Relaxed structures from a DFT study of cleavage through a sheet of B on Si sites in the (111) plane of CoSi2 (Fm-3m); fluorite-type structure, 2.05 B per nm² or 1 per 4 primitive cells of the plane, neutral cell, cut between atomic planes 1.53 Å apart, with Si outermost on both sides

They can include metastable forms, forms that only their symmetry keeps from distorting, and reference structures, such as a clean host or a free molecule. Many lattices were held, and may come from another functional. Learned potentials proposed many of the starting structures, and made any amorphous part.

A slab (1 B, 16 Co and 31 Si atoms), relaxed in r2SCAN with the first 16 atoms held:
48
Lattice="7.5133 0 0 3.7567 6.5068 0 0 0 23.2" pbc="T T F"
Co 3.757 2.168 10.084
Co 7.513 2.168 10.084
Co 5.635 5.421 10.084
Co 9.392 5.421 10.084
Si 1.878 3.252 10.851
Si 5.635 3.252 10.851
Si 3.757 6.506 10.851
Si 7.513 6.506 10.851
Si 3.757 2.168 12.385
Si 7.513 2.168 12.385
Si 5.635 5.421 12.385
Si 9.392 5.421 12.385
Co 1.878 3.252 13.151
Co 5.635 3.252 13.151
Co 3.757 6.506 13.151
Co 7.513 6.506 13.151
Si 5.637 3.254 6.377
Si 9.389 3.254 6.377
Si 3.757 6.506 6.368
Si 7.513 6.503 6.377
Co 1.878 1.083 7.023
Co 5.635 1.083 7.023
Co 3.757 4.337 7.023
Co 7.513 4.337 7.045
Si 3.757 2.168 7.79
Si 7.513 2.165 7.785
Si 5.633 5.422 7.785
Si 9.394 5.422 7.785
Si 1.88 1.084 9.319
Si 5.633 1.084 9.319
Si 3.757 4.335 9.319
Si 7.513 4.337 9.334
Si 1.881 1.085 13.865
Si 5.632 1.085 13.865
Si 3.757 4.333 13.865
Si 7.513 4.337 13.887
Si 3.757 0.015 15.445
Si 1.892 3.244 15.445
Si 5.621 3.244 15.445
Si 3.757 6.506 15.456
Co 1.945 1.122 16.155
Co 5.568 1.122 16.155
B 3.757 2.168 16.224
Co 3.757 4.259 16.155
Co 7.513 4.337 16.188
Si 7.513 2.14 16.789
Si 5.611 5.435 16.789
Si 9.416 5.435 16.789

A periodic cell of the crystal with a sheet of the guest (Co16BSi31), relaxed in r2SCAN with its height free:
{"group": "R3m", "cell": {"a": 7.513, "c": 36.457}, "sites": [["B", "3a", 0, 0, 0.3665], ["Co", "3a", 0, 0, 0.0413], ["Co", "3a", 0, 0, 0.2966], ["Co", "3a", 0, 0, 0.5413], ["Co", "3a", 0, 0, 0.7905], ["Co", "9b", 0.0001, 0.5001, 0.2912], ["Co", "9b", 0.0002, 0.5001, 0.7912], ["Co", "9b", 0.0125, 0.5063, 0.0401], ["Co", "9b", 0.1678, 0.3357, 0.8755], ["Si", "3a", 0, 0, 0.1045], ["Si", "3a", 0, 0, 0.2311], ["Si", "3a", 0, 0, 0.4784], ["Si", "3a", 0, 0, 0.604], ["Si", "3a", 0, 0, 0.7272], ["Si", "3a", 0, 0, 0.8542], ["Si", "3a", 0, 0, 0.9779], ["Si", "9b", 0.0001, 0.5001, 0.4788], ["Si", "9b", 0.0001, 0.5001, 0.1039], ["Si", "9b", 0.0005, 0.5002, 0.8543], ["Si", "9b", 0.1668, 0.3337, 0.6877], ["Si", "9b", 0.1669, 0.3337, 0.5617], ["Si", "9b", 0.1679, 0.3358, 0.9384], ["Si", "9b", 0.1684, 0.3368, 0.0615], ["Si", "9b", 0.1695, 0.339, 0.3113]]}

A periodic cell of the crystal with a sheet of the guest (1 B, 16 Co and 31 Si atoms), relaxed in r2SCAN with its height free:
48
Lattice="7.5133 0 0 3.7567 6.5068 0 -3.7567 -2.1689 12.1314" pbc="T T T"
Si 5.698 3.29 0.671
Si 0.073 0.042 0.807
Si 3.831 0.144 0.853
Si 2.041 3.246 0.853
Co 7.645 4.414 1.023
Co 5.725 1.162 1.517
Co 3.868 4.378 1.517
Co 1.964 1.134 1.564
Si 7.582 2.267 2.208
Si 5.754 5.433 2.208
Si 9.46 5.462 2.225
Si 3.853 2.225 2.313
Si 7.563 4.367 3.702
Si 1.913 1.105 3.832
Si 5.677 1.106 3.813
Si 3.796 4.364 3.813
Co 7.545 2.219 4.51
Co 5.694 5.425 4.51
Co 9.406 5.431 4.507
Co 3.794 2.191 4.572
Si 0.023 0.014 5.301
Si 3.786 0.016 5.307
Si 1.907 3.271 5.307
Si 5.667 3.272 5.314
Si -1.907 -1.101 6.813
Si 1.858 -1.091 6.83
Si -0.016 2.155 6.83
Si 3.762 2.172 6.856
Co -0.062 -0.036 7.646
Co 3.744 -0.003 7.599
Co 1.869 3.244 7.599
Co 5.636 3.254 7.609
Si 1.846 1.066 8.28
Si 7.514 4.339 8.334
Si 5.584 1.092 8.4
Si 3.737 4.29 8.4
Si -0.172 -0.099 9.935
Si 3.654 0.03 9.894
Si 1.853 3.15 9.894
Si 5.668 3.273 9.858
Co 1.692 0.977 10.551
Co 7.526 4.346 10.638
Co 5.37 1.212 10.787
Co 3.735 4.045 10.787
B 3.352 1.936 11.164
Si 1.835 -1.137 11.349
Si -0.067 2.158 11.349
Si -1.906 -1.1 11.406
